Simulation summary

compound & case & theory & distance from the Rh atom to its nearest neighbour, F (charge +3) [Å] & displacement of the Rh atom from the lattice site (charge +3) [Å] & distance from the Rh atom to its nearest neighbour, F (charge +2) [Å] & displacement of the Rh atom from the lattice site (charge +2) [Å] & distance from the Rh atom to its nearest neighbour, F (charge +1) [Å] & displacement of the Rh atom from the lattice site (charge +1) [Å] \\
\hline
fluorite CaF₂ & Rh_{Ca} center & HSE06 & 1.98 & 0.01 & 1.96 & 0.00 & 2.00 & 0.00 \\